Relaxed structures from a DFT study of Co on Zr's site in free-standing monolayer 1T-ZrS2

They can include metastable forms and reference structures, such as a clean host or a free molecule. Learned potentials proposed many of the starting structures, and made any amorphous part.

A slab (CoS72Zr35, charge +2, net moment 1 μB), relaxed in rev-vdW-DF2:
108
Lattice="21.9866 0 0 -10.9933 19.041 0 0 0 19" pbc="T T F"
S 5.552 1.088 7.912
S 3.725 4.266 7.902
S 1.632 0.94 7.985
S -0.031 4.197 7.992
S 7.41 4.276 8.009
S 18.181 4.299 7.988
S 1.823 7.395 8.034
S 5.505 7.409 8.047
S 12.816 13.589 7.981
S 5.509 13.761 8.049
S -7.374 16.92 7.999
S -3.679 16.923 8.041
S 7.354 16.94 8.011
S 20.322 1.017 8.107
S 9.166 1.06 8.054
S 12.831 1.083 8.088
S 16.491 1.097 8.078
S 11.031 4.26 8.114
S -1.876 7.393 8.095
S 9.208 7.421 8.112
S -3.697 10.559 8.119
S -0.011 10.574 8.062
S 3.666 10.576 8.053
S 7.356 10.571 8.084
S -5.527 13.72 8.097
S -1.842 13.746 8.064
S 1.826 13.749 8.057
S 9.197 13.732 8.075
S -0.003 16.928 8.058
S 3.678 16.931 8.051
S 11.045 17.097 8.114
S 14.66 4.259 8.162
S 12.843 7.413 8.194
S 16.468 7.401 8.171
S 11.021 10.564 8.16
S 14.645 10.558 8.17
Zr 3.712 0.094 9.222
Zr 1.938 3.173 9.207
Zr 19.937 3.271 9.223
Zr 12.803 15.622 9.216
Co 10.893 18.991 9.312
Zr 5.546 3.202 9.391
Zr 18.36 -0.001 9.472
Zr 9.171 3.177 9.513
Zr 0.009 6.322 9.479
Zr 3.677 6.378 9.489
Zr 7.338 6.353 9.51
Zr -1.813 9.528 9.518
Zr 1.828 9.515 9.493
Zr 5.503 9.538 9.503
Zr -3.648 12.706 9.519
Zr 0.008 12.698 9.526
Zr 3.663 12.695 9.502
Zr 7.321 12.718 9.497
Zr -5.515 15.887 9.484
Zr -1.84 15.866 9.498
Zr 1.832 15.865 9.504
Zr 5.51 15.874 9.5
Zr 9.18 15.899 9.468
Zr -3.634 19.035 9.499
Zr 0.018 19.036 9.509
Zr 3.682 19.021 9.5
Zr 12.798 3.171 9.58
Zr 16.406 3.151 9.626
Zr 10.996 6.347 9.619
Zr -3.684 6.414 9.623
Zr 9.146 9.496 9.577
Zr 16.486 9.516 9.611
Zr -7.28 12.64 9.621
Zr 10.933 12.63 9.623
Zr 14.642 6.343 9.669
Zr 12.816 9.507 9.667
S 3.705 2.146 10.759
S 1.83 5.144 10.842
S 9.316 18.071 10.782
S 0.46 1.484 10.932
S 7.297 2.121 10.91
S 18.428 2.151 10.897
S -1.809 5.151 10.894
S 5.484 5.262 10.906
S 0.014 8.417 10.948
S 3.655 8.434 10.948
S 3.685 14.82 10.945
S 7.37 14.848 10.942
S -7.441 14.895 10.893
S 11.08 14.882 10.892
S 5.55 17.997 10.944
S -5.628 18.052 10.852
S -9.505 18.734 10.945
S 10.973 2.095 10.991
S 14.654 2.07 11.029
S 9.126 5.269 10.997
S -3.629 8.469 11.048
S 7.301 8.455 10.987
S -1.827 11.638 10.975
S 1.839 11.625 10.955
S 5.496 11.644 10.954
S -5.473 11.662 11.048
S 9.121 11.654 11.025
S -3.698 14.842 10.952
S -0.006 14.819 10.958
S -1.862 17.987 10.955
S 1.839 17.977 10.958
S 12.808 5.263 11.075
S 16.516 5.27 11.06
S 10.962 8.459 11.074
S 14.675 8.472 11.098
S 12.823 11.666 11.058

A slab (CoS72Zr35, charge +1), relaxed in rev-vdW-DF2:
108
Lattice="21.9866 0 0 -10.9933 19.041 0 0 0 19" pbc="T T F"
S 5.503 1.109 7.829
S -7.389 16.795 7.905
S -3.635 16.934 7.911
S 1.519 1.082 7.998
S 9.149 1.074 7.985
S 12.838 1.068 8.025
S 20.17 1.087 8.042
S 7.301 4.248 8.03
S 10.977 4.249 8.049
S 14.641 4.245 8.042
S -0.046 4.269 8.023
S 3.622 4.255 8.016
S 18.312 4.253 8.032
S -1.83 7.403 8.047
S 16.471 7.401 8.046
S -3.666 10.546 8.016
S 0.021 10.574 8.03
S -5.518 13.68 7.973
S -1.805 13.742 7.971
S 1.879 13.761 8.04
S 0.038 16.934 7.99
S 16.528 1.053 8.055
S 1.82 7.415 8.059
S 5.491 7.43 8.085
S 9.148 7.425 8.103
S 12.8 7.413 8.093
S 14.625 10.54 8.057
S 3.69 10.596 8.084
S 7.356 10.625 8.142
S 12.775 13.672 8.071
S 5.561 13.786 8.13
S 3.735 16.932 8.062
S 10.977 10.605 8.166
S 7.51 16.886 8.233
S 9.215 13.909 8.302
S 11.175 17.353 8.655
Zr 3.667 0.052 9.059
Zr -5.439 15.87 9.297
Zr 7.333 0.001 9.408
Zr 11.011 0.013 9.446
Zr 1.748 3.123 9.427
Zr 5.445 3.197 9.442
Zr -3.629 12.684 9.411
Zr -1.806 15.862 9.403
Zr 14.699 0.033 9.501
Co -0.219 0.383 9.499
Zr -1.813 3.141 9.498
Zr 9.136 3.169 9.469
Zr 12.821 3.173 9.489
Zr 16.5 3.182 9.471
Zr -3.645 6.313 9.5
Zr -0.013 6.343 9.528
Zr 3.615 6.329 9.5
Zr 7.308 6.345 9.521
Zr 10.984 6.322 9.542
Zr 14.657 6.334 9.517
Zr -5.461 9.459 9.498
Zr -1.821 9.515 9.481
Zr 1.835 9.524 9.512
Zr -7.254 12.564 9.498
Zr 0.026 12.69 9.457
Zr 3.681 12.714 9.533
Zr -9.01 15.603 9.503
Zr 1.844 15.885 9.481
Zr 18.409 0.048 9.57
Zr 5.476 9.512 9.555
Zr 9.153 9.494 9.595
Zr 12.816 9.484 9.581
Zr 7.326 12.691 9.591
Zr 5.503 15.925 9.56
Zr 10.961 12.644 9.7
Zr 9.117 15.891 9.942
S -9.622 18.04 10.349
S -5.659 18.014 10.697
S 3.607 1.938 10.768
S -3.68 14.837 10.829
S 7.267 2.075 10.87
S 10.966 2.102 10.917
S 14.656 2.132 10.941
S 5.456 5.231 10.94
S 1.816 5.253 10.945
S -5.446 11.646 10.937
S -1.829 11.664 10.903
S -7.232 14.812 10.928
S -0.013 14.831 10.896
S -1.887 17.982 10.857
S 1.813 18.001 10.916
S -0.032 2.119 10.957
S 18.314 2.174 10.974
S -1.845 5.308 10.967
S 9.131 5.254 10.961
S 12.819 5.27 10.97
S 16.491 5.286 10.952
S 7.304 8.435 11.01
S 10.99 8.435 11.025
S 14.686 8.449 10.98
S -3.653 8.478 10.952
S -0.005 8.484 10.957
S 3.649 8.458 10.977
S 12.899 11.616 11.022
S 1.824 11.66 10.952
S 5.49 11.656 11.016
S 3.664 14.843 10.972
S 5.499 18.033 10.985
S 9.297 18.268 11
S 9.139 11.614 11.087
S 11.135 14.79 11.097
S 7.282 14.829 11.171

A slab (CoS72Zr35, net moment 1 μB), relaxed in rev-vdW-DF2:
108
Lattice="21.9866 0 0 -10.9933 19.041 0 0 0 19" pbc="T T F"
S 5.451 1.029 8.032
S 9.15 1.037 8.031
S 12.848 1.039 8.038
S 3.618 4.206 8.029
S 7.316 4.224 8.005
S 10.997 4.223 8.005
S 14.674 4.223 8.018
S 5.474 7.408 8.03
S 9.155 7.413 8.006
S 12.835 7.412 8.008
S 16.512 7.407 8.033
S 7.324 10.607 8.039
S 10.994 10.598 8.021
S 14.668 10.599 8.035
S 1.638 0.944 8.137
S 16.549 1.031 8.061
S -0.018 4.22 8.066
S 18.371 4.196 8.052
S -1.816 7.396 8.062
S 1.817 7.395 8.06
S -3.657 10.584 8.054
S 0.002 10.577 8.059
S 3.66 10.585 8.053
S -5.5 13.773 8.062
S -1.833 13.757 8.058
S 1.84 13.758 8.058
S 5.512 13.779 8.068
S 9.17 13.823 8.069
S 12.816 13.818 8.061
S -7.359 16.915 8.072
S -3.684 16.919 8.061
S 0.003 16.919 8.052
S 3.695 16.926 8.068
S 7.374 16.942 8.094
S 20.328 0.955 8.156
S 10.99 17.121 8.163
Zr 10.99 6.344 9.444
Zr 3.575 0.001 9.497
Zr 7.295 0.003 9.497
Zr 10.99 0.005 9.491
Zr 14.683 0.008 9.511
Zr 1.786 3.098 9.498
Zr 5.463 3.155 9.45
Zr 9.149 3.169 9.451
Zr 12.833 3.171 9.462
Zr 16.518 3.164 9.472
Zr 0.004 6.317 9.532
Zr 3.65 6.317 9.492
Zr 7.319 6.338 9.451
Zr 14.663 6.341 9.461
Zr 18.332 6.322 9.485
Zr -5.497 9.519 9.498
Zr -1.834 9.51 9.511
Zr 1.833 9.51 9.511
Zr 5.499 9.515 9.493
Zr 9.163 9.526 9.465
Zr 12.823 9.526 9.463
Zr -3.674 12.697 9.508
Zr -0.001 12.692 9.506
Zr 3.675 12.696 9.506
Zr 7.349 12.71 9.506
Zr 10.998 12.721 9.476
Zr 14.641 12.711 9.487
Zr -5.518 15.887 9.532
Zr -1.839 15.873 9.51
Zr 1.84 15.874 9.507
Zr 5.522 15.884 9.538
Co 10.944 18.996 9.497
Zr 18.398 0.007 9.553
Zr -1.786 3.112 9.558
Zr -9.189 15.935 9.579
Zr 9.202 15.929 9.581
S 0.004 1.912 10.89
S 3.664 2.117 10.94
S 7.318 2.128 10.916
S 10.99 2.129 10.918
S 14.662 2.13 10.932
S 5.5 5.275 10.914
S 9.161 5.29 10.901
S 12.823 5.293 10.907
S 16.488 5.286 10.927
S -3.669 8.45 10.947
S 3.672 8.449 10.944
S 7.338 8.453 10.919
S 10.995 8.458 10.909
S 14.649 8.457 10.923
S -5.51 11.641 10.947
S 5.51 11.639 10.949
S 9.173 11.632 10.934
S 12.822 11.635 10.93
S -1.84 17.997 10.945
S 1.841 17.994 10.949
S -9.337 18.091 10.9
S 9.345 18.092 10.928
S 18.312 2.128 10.981
S 1.833 5.248 10.957
S -1.833 5.265 10.974
S 0.002 8.46 10.965
S -1.833 11.638 10.957
S 1.839 11.639 10.957
S -7.348 14.82 10.981
S -3.668 14.814 10.965
S 0.004 14.816 10.957
S 3.673 14.815 10.966
S 7.352 14.825 10.989
S 10.999 14.789 10.995
S -5.534 18.005 10.959
S 5.527 17.999 10.983

A slab (CoS72Zr35, charge -1), relaxed in rev-vdW-DF2:
108
Lattice="21.9866 0 0 -10.9933 19.041 0 0 0 19" pbc="T T F"
S 5.457 1.029 8.032
S 9.151 1.035 8.038
S 12.837 1.035 8.04
S 16.53 1.029 8.034
S 3.62 4.211 8.032
S 7.32 4.226 8.007
S 10.994 4.223 8.008
S 14.668 4.225 8.008
S 18.367 4.211 8.034
S 5.472 7.407 8.038
S 9.154 7.409 8.007
S 12.834 7.409 8.008
S 16.515 7.407 8.04
S 7.315 10.598 8.038
S 10.994 10.589 8.007
S 14.672 10.599 8.04
S 9.157 13.801 8.032
S 12.831 13.801 8.033
S 1.658 0.958 8.105
S 20.326 0.958 8.106
S 0 4.231 8.057
S -1.813 7.401 8.081
S 1.812 7.401 8.079
S -3.649 10.587 8.078
S 0 10.579 8.095
S 3.65 10.587 8.076
S -5.49 13.77 8.081
S -1.831 13.751 8.095
S 1.831 13.751 8.095
S 5.49 13.771 8.079
S -7.329 16.925 8.057
S -3.678 16.91 8.08
S 0 16.908 8.078
S 3.678 16.911 8.08
S 7.33 16.926 8.057
S 10.993 17.124 8.105
Zr 5.46 3.151 9.441
Zr 16.525 3.154 9.443
Zr 10.994 6.347 9.448
Zr 10.993 12.735 9.441
Co 0 0 9.499
Zr 3.548 0 9.498
Zr 7.288 0 9.499
Zr 10.993 0 9.5
Zr 14.697 0 9.501
Zr 18.435 0.002 9.499
Zr -1.774 3.073 9.501
Zr 1.775 3.076 9.497
Zr 9.149 3.166 9.458
Zr 12.836 3.166 9.46
Zr -3.644 6.312 9.5
Zr 3.645 6.313 9.498
Zr 7.317 6.34 9.458
Zr 14.67 6.341 9.46
Zr -5.496 9.521 9.5
Zr -1.833 9.507 9.543
Zr 1.833 9.507 9.541
Zr 5.497 9.521 9.499
Zr 9.161 9.533 9.459
Zr 12.827 9.535 9.459
Zr -7.348 12.729 9.502
Zr -3.676 12.701 9.543
Zr 3.677 12.701 9.542
Zr 7.35 12.729 9.497
Zr -1.844 15.874 9.542
Zr 1.843 15.874 9.542
Zr 9.216 15.968 9.501
Zr 12.766 15.965 9.498
Zr 0 6.305 9.556
Zr 0 12.694 9.552
Zr -5.534 15.889 9.555
Zr 5.532 15.889 9.555
S 0.002 1.916 10.892
S 3.664 2.115 10.939
S 7.315 2.131 10.918
S 10.993 2.132 10.923
S 14.672 2.131 10.921
S 18.323 2.115 10.941
S 5.503 5.27 10.918
S 9.162 5.29 10.905
S 12.824 5.29 10.906
S 16.484 5.27 10.92
S 7.343 8.454 10.922
S 10.993 8.461 10.906
S 14.643 8.454 10.924
S 9.18 11.641 10.919
S 12.805 11.64 10.92
S 10.993 14.81 10.94
S -9.334 18.083 10.892
S 9.335 18.084 10.891
S -1.837 5.24 10.966
S 1.838 5.239 10.965
S -3.679 8.442 10.962
S 3.679 8.442 10.96
S 0.001 8.451 10.992
S -5.522 11.634 10.962
S -1.839 11.632 10.993
S 1.84 11.631 10.992
S 5.522 11.634 10.96
S -7.374 14.83 10.966
S -3.674 14.816 10.992
S 0 14.818 10.993
S 3.675 14.815 10.992
S 7.374 14.83 10.964
S -5.537 18.012 10.965
S -1.843 18.006 10.961
S 1.843 18.006 10.962
S 5.537 18.012 10.966

A slab (CoS72Zr35, charge -2, net moment 3 μB), relaxed in rev-vdW-DF2:
108
Lattice="21.9866 0 0 -10.9933 19.041 0 0 0 19" pbc="T T F"
S 5.489 1.038 8.029
S 9.159 1.037 8.035
S 12.828 1.037 8.035
S 16.499 1.037 8.031
S 3.643 4.235 8.03
S 7.327 4.23 8.001
S 10.994 4.224 8.001
S 14.661 4.229 8.001
S 18.345 4.235 8.031
S 5.478 7.414 8.036
S 9.155 7.408 8.001
S 12.832 7.408 8.001
S 16.509 7.413 8.036
S 7.312 10.59 8.036
S 10.994 10.581 8.001
S 14.675 10.59 8.036
S 9.147 13.768 8.029
S 12.84 13.769 8.03
S 1.792 1.036 8.053
S 20.195 1.034 8.055
S 0 4.243 8.059
S -1.812 7.41 8.08
S 1.812 7.41 8.08
S -3.647 10.588 8.077
S 0 10.582 8.098
S 3.647 10.588 8.077
S -1.829 13.75 8.098
S -5.482 13.766 8.079
S 1.829 13.75 8.098
S 5.482 13.767 8.079
S -7.319 16.92 8.057
S -3.67 16.905 8.078
S 0 16.905 8.076
S 3.67 16.905 8.079
S 7.319 16.92 8.058
S 10.993 16.972 8.054
Zr 5.462 3.152 9.435
Zr 16.524 3.155 9.437
Zr 10.994 6.347 9.444
Zr 10.992 12.734 9.435
Co 0 0 9.502
Zr 3.543 0 9.499
Zr 7.282 0 9.499
Zr 10.993 0 9.499
Zr 14.705 0 9.5
Zr 18.442 0.001 9.502
Zr -1.772 3.07 9.502
Zr 1.772 3.07 9.501
Zr 9.149 3.164 9.452
Zr 12.837 3.164 9.453
Zr -3.641 6.307 9.501
Zr 3.642 6.307 9.5
Zr 7.315 6.341 9.454
Zr 14.672 6.343 9.453
Zr -5.497 9.521 9.5
Zr -1.835 9.506 9.546
Zr 1.835 9.506 9.547
Zr 5.497 9.521 9.5
Zr 9.158 9.535 9.452
Zr 12.829 9.536 9.454
Zr -7.352 12.735 9.5
Zr -3.679 12.699 9.547
Zr 3.678 12.699 9.546
Zr 7.352 12.734 9.499
Zr -1.844 15.877 9.546
Zr 1.843 15.877 9.546
Zr 9.22 15.972 9.5
Zr 12.763 15.971 9.5
Zr 0.001 6.307 9.565
Zr 0 12.694 9.555
Zr -5.532 15.888 9.564
Zr 5.531 15.888 9.565
S 0.001 2.069 10.948
S 3.675 2.121 10.942
S 7.324 2.136 10.92
S 10.993 2.135 10.922
S 14.662 2.136 10.921
S 18.312 2.122 10.944
S 5.512 5.275 10.921
S 9.164 5.291 10.902
S 12.822 5.291 10.902
S 16.475 5.275 10.921
S 7.346 8.453 10.923
S 10.993 8.459 10.902
S 14.641 8.453 10.923
S 9.181 11.631 10.92
S 12.806 11.63 10.921
S 10.994 14.798 10.942
S -9.202 18.007 10.947
S 9.201 18.005 10.948
S -1.846 5.273 10.971
S 1.847 5.273 10.971
S -3.682 8.451 10.964
S 0 8.46 10.999
S 3.682 8.45 10.964
S -5.516 11.628 10.964
S -1.838 11.633 10.998
S 1.838 11.633 10.998
S 5.516 11.628 10.964
S -7.35 14.806 10.97
S -3.667 14.812 10.998
S 0 14.817 10.998
S 3.667 14.811 10.999
S 7.351 14.805 10.97
S -5.504 18.004 10.969
S -1.834 18.004 10.963
S 1.834 18.004 10.963
S 5.503 18.004 10.971
